CaMg3C6 (Pm) / r2SCAN meta-GGA / energy of formation: -0.06 eV per atom
Zr6AuAg (I4/mmm), (100) slab, film 9.0 angstroms in thickness / DFT (PBEsol) / surface energy: 1.77 J/m²
TaPd9Sb2 (P4/mmm), Zn substituting for Pd (site 1 of 4), 11.1% Zn / DFT (PBEsol) / density of states within about 0.4 eV of the Fermi level: 0.840 states/eV per atom
TiRuIrSn (I-4m2), substitutional aluminum on the tin site (AlSn), 1 out of 8 / r2SCAN meta-GGA / density of states within about 0.4 eV of the Fermi level: 0.342 states/eV per atom
Al2SnO5 (Cmcm), neutral vacancy on the aluminum sublattice (VAl), 48-atom supercell, referenced to the pure elements / SevenNet-0 (machine-learned potential) / defect formation energy: 10.68 eV
Cu2Al3 (P-3m1), substitutional gallium on the copper site (GaCu), 1 out of 12 / DFT (PBEsol) / substitution energy: 1.55 eV
LaPtPdIn (R3m), substitutional silver on the indium site (AgIn), 1 out of 8 / HSE06 hybrid DFT (remark: doubtful: it includes the strain energy of another functional's geometry) / substitution energy: 1.04 eV
LaPdIn4 (Cmcm), (110) surface, 8.8 Å film / HSE06 hybrid DFT / calculated band gap: 0.00 eV
Au3Sn4 (C2/m), (100) slab, film 7.5 angstroms in thickness / DFT (PBEsol) / work function: 4.36 eV
Co4Al3Ge (Pmmm) / r2SCAN meta-GGA / lattice constant a: 2.848 Å / lattice constant b: 4.010 Å / lattice constant c: 8.015 Å
Fe5Pt4Pd (P4/mmm) / r2SCAN meta-GGA / net moment: 1.78 μB per atom
Sc2Zr2O7 (C2/m) / rigid-ion Morse (force field) / volume: 15.1 Å³ per atom